Formula, Space group, Method, Remark, Result
Pd4Si, P4/nmm, r2SCAN, doubtful: it includes the strain energy of another functional's geometry, ΔHf -0.46 eV/atom
SmAlH6, R-3m, WC, -, N(E) within ~0.2 eV of EF 0.606 states/eV per atom; DOS spin polarization near EF 100 %; maximum local spin moment 5.223 μ_B